Computed values

Task: estimate the SevenNet-l3i5 (machine-learned potential) result for SbSO (I4/mmm, #139).
Answer: E_form -0.73 eV/atom

Task: estimate the LDA result for Al3AgY4 (Pmm2, #25) (remark: doubtful: it includes the strain energy of another functional's geometry).
Answer: E_form -0.37 eV/atom

Task: estimate the MACE-MPA-0+D3(BJ) (machine-learned potential) result for Sr2LaRuO6 (P-1).
Answer: E_form -2.59 eV/atom

Task: estimate the MACE-MPA-0 (machine-learned potential) result for InLuCs2I6 (P4/mmm, #123).
Answer: E_form -1.34 eV/atom

Task: estimate the PBEsol result for Al2NiMn2B2 (Cmmm, #65).
Answer: E_form -0.55 eV/atom

Q: What does HSE06 give for InPdNiSrSi (Pma2, #28)?
A: The E_form is -0.61 eV/atom.

Q: What does LDA give for Hg9BeMg2S6Te6 (Cm, #8) (remark: doubtful: it includes the strain energy of another functional's geometry)?
A: The E_form is -0.32 eV/atom.

Q: What does PBEsol give for ZrTaHf (P3m1, #156)?
A: The E_form is 0.12 eV/atom.